Computed values

[harmonic transition-state theory on optB88-vdW//rev-vdW-DF2] H-transfer step from adsorbed CH2CHCH2 to the Ir(211) surface, CH2CHCH2* → CH2CCH2* + H* (remark: the same calculation in rev-vdW-DF2 missed its lab check on barriers): log10 k_fwd (s⁻¹) at 200 °C = 5.3, log10 k_fwd (s⁻¹) at 300 °C = 6.6, log10 k_fwd (s⁻¹) at 400 °C = 7.4, log10(k_rev/s⁻¹) at 300 °C, per site at unit coverages = 7.7
[harmonic transition-state theory on r2SCAN+rVV10//rev-vdW-DF2] H-transfer step from adsorbed CH2NH to the Rh(111) surface, CH2NH* → CHNH* + H* (remark: the same calculation in rev-vdW-DF2 missed its lab check on barriers; the slab's lower magnetic state isn't used): log10 k_fwd (s⁻¹) at 200 °C = 10.2, log10 k_fwd (s⁻¹) at 300 °C = 10.7, log10 k_fwd (s⁻¹) at 400 °C = 11.1, log10(k_rev/s⁻¹) at 300 °C, per site at unit coverages = 6.4, log10 of the reactive uptake coefficient per gas-surface collision at T = 300 °C = 0.0
[harmonic transition-state theory on optB88-vdW//rev-vdW-DF2] Cl-transfer step from adsorbed SiCl3CH3 to the Ru(0001) surface, SiCl3CH3* → SiCl2CH3* + Cl* (remark: the same calculation in rev-vdW-DF2 missed its lab check on barriers): log10 k_fwd (s⁻¹) at 200 °C = 7.8, log10 k_fwd (s⁻¹) at 300 °C = 8.7, log10 k_fwd (s⁻¹) at 400 °C = 9.2, log10(k_rev/s⁻¹) at 300 °C, per site at unit coverages = -8.9, log10 of the reactive uptake coefficient per gas-surface collision at T = 300 °C = -1.7
[harmonic transition-state theory on r2SCAN+rVV10//rev-vdW-DF2] HCOOH(a) → CHOH(a) + O(a) on the Mo(110) surface with a preadsorbed fluorine density of 10.7 atoms/nm², A = 1.12 nm² (remark: the same calculation in rev-vdW-DF2 missed its lab check on clean surfaces' barriers; the layer rearranges into a higher form than its reference, and a lower one may exist; the layer has a lower arrangement that the search missed; the barrier may be far too high, as the top wasn't joined to the reactant; no saddle, as the path falls straight to the products): log10 k_fwd (s⁻¹) at 200 °C = 7.2, log10 k_fwd (s⁻¹) at 300 °C = 8.2, log10 k_fwd (s⁻¹) at 400 °C = 8.9, log10(k_rev/s⁻¹) at 300 °C, per site at unit coverages = -2.4
[harmonic transition-state theory on RPBE//rev-vdW-DF2] Cl-transfer step from adsorbed AlCl2 to the Ni(111) surface, AlCl2* → AlCl* + Cl*: log10 k_fwd (s⁻¹) at 200 °C = 10.6, log10 k_fwd (s⁻¹) at 300 °C = 10.9, log10 k_fwd (s⁻¹) at 400 °C = 11.1, log10(k_rev/s⁻¹) at 300 °C, per site at unit coverages = 10.4
[harmonic transition-state theory on rev-vdW-DF2] Cl loss from adsorbed SiH2Cl2 to give SiH2Cl* and Cl* on the Ni/Si termination of NiSi(111) in the presence of preadsorbed Si (2.6 atoms nm⁻²), A = 1.16 nm² (remark: this method missed its lab check on clean surfaces' barriers): log10 k_fwd (s⁻¹) at 200 °C = 2.5, log10 k_fwd (s⁻¹) at 300 °C = 4.2, log10 k_fwd (s⁻¹) at 400 °C = 5.4, log10(k_rev/s⁻¹) at 300 °C, per site at unit coverages = -1.7, log10 of the reactive uptake coefficient per gas-surface collision at T = 300 °C = -8.3
[harmonic transition-state theory on RPBE//rev-vdW-DF2] splitting of chemisorbed PF2 into adsorbed PF and a fluorine adatom on Si-terminated Mo3Si(110): log10 k_fwd (s⁻¹) at 200 °C = 9.2, log10 k_fwd (s⁻¹) at 300 °C = 9.8, log10 k_fwd (s⁻¹) at 400 °C = 10.3, log10(k_rev/s⁻¹) at 300 °C, per site at unit coverages = 4.8
[harmonic transition-state theory on rev-vdW-DF2] CH3CC* decomposition to CH2CC* + H* on the Si termination of C49-TiSi2(021) in the a < c < b cell setting (remark: this method missed its lab check on barriers): log10 k_fwd (s⁻¹) at 200 °C = 2.3, log10 k_fwd (s⁻¹) at 300 °C = 4.1, log10 k_fwd (s⁻¹) at 400 °C = 5.3, log10(k_rev/s⁻¹) at 300 °C, per site at unit coverages = 5.1
[harmonic transition-state theory on RPBE//rev-vdW-DF2] decomposition of chemisorbed or physisorbed PF2 to surface-bound PF and F on Al/Co-terminated CoAl(110): log10 k_fwd (s⁻¹) at 200 °C = 9.4, log10 k_fwd (s⁻¹) at 300 °C = 9.9, log10 k_fwd (s⁻¹) at 400 °C = 10.4, log10(k_rev/s⁻¹) at 300 °C, per site at unit coverages = 10.6
[harmonic transition-state theory on r2SCAN+rVV10//rev-vdW-DF2] the reaction SiCl3CH2CHCH2* → CH2CHCH2* + SiCl3* on Si-terminated PtSi(011) (axes b < a < c) (remark: the same calculation in rev-vdW-DF2 missed its lab check on barriers; a lower path, on which other bonds change too, may exist): log10 k_fwd (s⁻¹) at 200 °C = -4.1, log10 k_fwd (s⁻¹) at 300 °C = -1.0, log10 k_fwd (s⁻¹) at 400 °C = 1.1, log10(k_rev/s⁻¹) at 300 °C, per site at unit coverages = -6.5, log10 of the reactive uptake coefficient per gas-surface collision at T = 300 °C = -2.3
[harmonic transition-state theory on RPBE//rev-vdW-DF2] dissociation of cyclo[CH(SiI3)CHCHCHCH]* into cyclo[CH(SiI2)CHCHCHCH]* and I* on the Si-terminated (011) surface of MnP-type RhSi (axes b < a < c) (remark: the barrier may be too low, as DFT didn't follow the whole path): log10 k_fwd (s⁻¹) at 200 °C = 3.1, log10 k_fwd (s⁻¹) at 300 °C = 4.8, log10 k_fwd (s⁻¹) at 400 °C = 6.0, log10(k_rev/s⁻¹) at 300 °C, per site at unit coverages = -8.1, log10 of the reactive uptake coefficient per gas-surface collision at T = 300 °C = -15.1
[harmonic transition-state theory on RPBE//rev-vdW-DF2] SiI2CH3(ads) → CH3(ads) + SiI2(ads) on TiSi(210) (Si termination, cell axes b < c < a) (remark: further bonds break past the saddle): log10 k_fwd (s⁻¹) at 200 °C = -8.4, log10 k_fwd (s⁻¹) at 300 °C = -4.6, log10 k_fwd (s⁻¹) at 400 °C = -2.0